First-principles data

- quartz-type BPO4 (P3121), at 600 K: r2SCAN meta-GGA lattice heat conductivity 6.7 W/mK, isotopically pure lattice thermal conductivity 6.8 W/mK, polycrystalline lattice thermal conductivity (100 nm grain size) 5.4 W/mK, lattice thermal diffusivity α_L 1.9 mm²/s, volumetric specific heat at constant volume 3.46 MJ/(m³ K), heat-capacity-weighted anharmonic linewidth (% of frequency) 2.4
- tetragonal LaZnPO (P4/nmm), 300 K: r2SCAN meta-GGA lattice heat conductivity 7.9 W/mK, isotopically pure lattice thermal conductivity 8.1 W/mK, polycrystalline lattice thermal conductivity (100 nm grain size) 5.5 W/mK, lattice thermal diffusivity α_L 3.9 mm²/s, volumetric specific heat at constant volume 2.04 MJ/(m³ K), heat-capacity-weighted anharmonic linewidth (% of frequency) 2.0
- beta-MgSO₄, 600 K: r2SCAN meta-GGA lattice contribution to the thermal conductivity parallel to a 2.6 W/mK, b-direction phonon thermal conductivity k_ph 3.0 W/mK, κ_L,c 2.9 W/mK
- orthorhombic Mg₃V₂O₈ (Cmce), 300 K: r2SCAN meta-GGA lattice heat conductivity 9.5 W/mK, isotopically pure lattice thermal conductivity 9.5 W/mK, polycrystalline lattice thermal conductivity (100 nm grain size) 6.0 W/mK, lattice thermal diffusivity α_L 3.5 mm²/s, volumetric specific heat at constant volume 2.69 MJ/(m³ K), heat-capacity-weighted anharmonic linewidth (% of frequency) 1.4
- hexagonal Ba₃SbBO₃ (P6₃/mmc), 600 K: r2SCAN+rVV10 lattice heat conductivity 1.1 W/mK, isotopically pure lattice thermal conductivity 1.1 W/mK, polycrystalline lattice thermal conductivity (100 nm grain size) 0.91 W/mK, lattice thermal diffusivity α_L 0.69 mm²/s, volumetric specific heat at constant volume 1.56 MJ/(m³ K), heat-capacity-weighted anharmonic linewidth (% of frequency) 6.9
- Fe(SeO3)F (P21/c), at 600 K: r2SCAN+U lattice contribution to the thermal conductivity parallel to a 2.3 W/mK, b-direction phonon thermal conductivity k_ph 2.0 W/mK, κ_L,c 3.0 W/mK
- rhombohedral Co₃B₇O₁₃I (R3c), 600 K: r2SCAN+U lattice heat conductivity 3.7 W/mK, isotopically pure lattice thermal conductivity 3.7 W/mK, polycrystalline lattice thermal conductivity (100 nm grain size) 3.0 W/mK, lattice thermal diffusivity α_L 1.0 mm²/s, volumetric specific heat at constant volume 3.59 MJ/(m³ K), heat-capacity-weighted anharmonic linewidth (% of frequency) 2.1
- monoclinic Ca₈Bi₃Sb₃ (C2), 600 K: r2SCAN+rVV10 (remark: metallic, and in good metals electrons carry most of the heat; the lattice part leaves out scattering by electrons, so may be too high) lattice contribution to the thermal conductivity parallel to a 0.58 W/mK, b-direction phonon thermal conductivity k_ph 0.56 W/mK, κ_L,c 0.56 W/mK
- monoclinic AuPO₄ (C2/c), 300 K: r2SCAN meta-GGA lattice contribution to the thermal conductivity parallel to a 17 W/mK, b-direction phonon thermal conductivity k_ph 5.5 W/mK, κ_L,c 14 W/mK
- Mg2MnWO6 (R3), at 300 K: r2SCAN+U lattice contribution to the thermal conductivity parallel to a 6.1 W/mK, b-direction phonon thermal conductivity k_ph 6.1 W/mK, κ_L,c 5.9 W/mK
- monoclinic Sr₃UZr₂N₆ (C2/m), 300 K: r2SCAN meta-GGA (remark: metallic, and in good metals electrons carry most of the heat; the lattice part leaves out scattering by electrons, so may be too high) lattice contribution to the thermal conductivity parallel to a 7.2 W/mK, b-direction phonon thermal conductivity k_ph 6.8 W/mK, κ_L,c 7.2 W/mK
- tetragonal LiBeP (P4/nmm), 300 K: r2SCAN meta-GGA lattice contribution to the thermal conductivity parallel to a 11 W/mK, b-direction phonon thermal conductivity k_ph 11 W/mK, κ_L,c 5.0 W/mK